First-principles data

With r²SCAN+U, we obtain for monoclinic calcium cobalt oxide CaCo4O8 [C2/m, #12] a number of electrons in occupied 3d states per Co atom of 7.1, a barycentre of the filled part of the Co 3d band referenced to the valence band edge Ev of -2.61 eV, a number of electrons in occupied 2p states per O atom of 4.9 and a barycentre of the filled part of the O 2p band referenced to the valence band edge Ev of -3.60 eV.
Calculations on InTe3 [Cmcm] with r²SCAN+rVV10 yield a number of electrons in occupied 5s states per In atom of 1.3, an In 5s-band center vs. EF (occupied states) of -5.41 eV, a number of electrons in occupied 5p states per In atom of 1.7, a number of electrons in occupied 5s states per Te atom of 1.8, a Te 5s-band center vs. EF (occupied states) of -11.43 eV and a number of electrons in occupied 5p states per Te atom of 4.1.
With r²SCAN+U, we obtain for monoclinic MgFeVMo3O14 [P21, #4] a number of electrons in occupied 2p states per O atom of 4.8 and a barycentre of the filled part of the O 2p band referenced to the valence band edge Ev of -2.39 eV.
Calculations on tetragonal intermetallic HfNiRh2 [P4/mmm, #123] with r²SCAN yield a number of electrons in occupied 5d states per Hf atom of 3.0, a Hf 5d-band center vs. EF (occupied states) of -2.92 eV, a number of electrons in occupied 3d states per Ni atom of 8.7, a Ni 3d-band center vs. EF (occupied states) of -1.73 eV, a number of electrons in occupied 4d states per Rh atom of 8.3 and a Rh 4d-band center vs. EF (occupied states) of -2.59 eV.
Calculations on hexagonal Nb4SnC2Te [P-6m2, #187] with r²SCAN yield a number of electrons in occupied 4d states per Nb atom of 4.2, a Nb 4d-band center vs. EF (occupied states) of -3.43 eV, a number of electrons in occupied 5s states per Sn atom of 1.4, a Sn 5s-band center vs. EF (occupied states) of -7.89 eV, a number of electrons in occupied 5p states per Sn atom of 2.7 and a Sn 5p-band center vs. EF (occupied states) of -3.28 eV.
With r²SCAN, we obtain for TiSnO4 [Cm] a number of electrons in occupied 2p states per O atom of 5.0 and a barycentre of the filled part of the O 2p band referenced to the valence band edge Ev of -2.62 eV.
With r²SCAN, we obtain for orthorhombic intermetallic ScMnGa4 [Pmma, #51] a number of electrons in occupied 4p states per Ga atom of 2.2 and a Ga 4p-band center vs. EF (occupied states) of -3.81 eV.
Calculations on tetragonal La2Rh4AsP3 [P-4m2, #115] with r²SCAN yield a number of electrons in occupied 5d states per La atom of 2.2, a number of electrons in occupied 4f states per La atom of 0.2, a La 4f-band center vs. EF (occupied states) of -2.15 eV, a number of electrons in occupied 4d states per Rh atom of 8.3, a Rh 4d-band center vs. EF (occupied states) of -3.14 eV and a number of electrons in occupied 4s states per As atom of 1.5.
With r²SCAN, we obtain for hexagonal titanium germanide Ti2Ge [P-62m, #189] a number of electrons in occupied 3d states per Ti atom of 2.9, a Ti 3d-band center vs. EF (occupied states) of -1.36 eV, a number of electrons in occupied 4s states per Ge atom of 1.4, a Ge 4s-band center vs. EF (occupied states) of -9.07 eV, a number of electrons in occupied 4p states per Ge atom of 3.3 and a Ge 4p-band center vs. EF (occupied states) of -2.96 eV.
Calculations on monoclinic hafnium copper phosphide Hf2CuP [P21/m, #11] with r²SCAN yield a number of electrons in occupied 5d states per Hf atom of 3.2, a Hf 5d-band center vs. EF (occupied states) of -2.33 eV, a number of electrons in occupied 3d states per Cu atom of 9.6, a Cu 3d-band center vs. EF (occupied states) of -3.96 eV, a number of electrons in occupied 3p states per P atom of 3.8 and a P 3p-band center vs. EF (occupied states) of -4.63 eV.
Calculations on Sr2Zn3AlGe4 [P-4m2] with r²SCAN yield a number of electrons in occupied 3d states per Zn atom of 10, a Zn 3d-band center vs. EF (occupied states) of -7.92 eV, a number of electrons in occupied 3p states per Al atom of 2.1, an Al 3p-band center vs. EF (occupied states) of -4.93 eV, a number of electrons in occupied 4s states per Ge atom of 1.6 and a Ge 4s-band center vs. EF (occupied states) of -8.75 eV.
Calculations on orthorhombic calcium gold phosphide Ca6Au5P [Cmmm, #65] with r²SCAN yield a number of electrons in occupied 5d states per Au atom of 9.9, an Au 5d-band center vs. EF (occupied states) of -4.73 eV, a number of electrons in occupied 3p states per P atom of 4.8 and a P 3p-band center vs. EF (occupied states) of -2.35 eV.
With r²SCAN, we obtain for orthorhombic palladium zinc arsenide Pd5Zn2As [Pbam, #55] a number of electrons in occupied 4p states per As atom of 3.5 and an As 4p-band center vs. EF (occupied states) of -5.03 eV.
Calculations on TiTaS3 [P21/m] with r²SCAN yield a number of electrons in occupied 3d states per Ti atom of 2.8, a Ti 3d-band center vs. EF (occupied states) of -3.01 eV, a number of electrons in occupied 5d states per Ta atom of 4.0, a number of electrons in occupied 3p states per S atom of 4.5 and a S 3p-band center vs. EF (occupied states) of -4.57 eV.
Calculations on orthorhombic intermetallic CaAu5Zn2 [Immm, #71] with r²SCAN yield a number of electrons in occupied 5d states per Au atom of 9.8, an Au 5d-band center vs. EF (occupied states) of -4.55 eV, a number of electrons in occupied 3d states per Zn atom of 10 and a Zn 3d-band center vs. EF (occupied states) of -7.60 eV.
Calculations on tetragonal intermetallic Nb2Ni2Pt [P4/mbm, #127] with r²SCAN yield a number of electrons in occupied 4d states per Nb atom of 4.3, a Nb 4d-band center vs. EF (occupied states) of -2.97 eV, a number of electrons in occupied 3d states per Ni atom of 8.7, a Ni 3d-band center vs. EF (occupied states) of -2.76 eV, a number of electrons in occupied 5d states per Pt atom of 8.9 and a Pt 5d-band center vs. EF (occupied states) of -4.06 eV.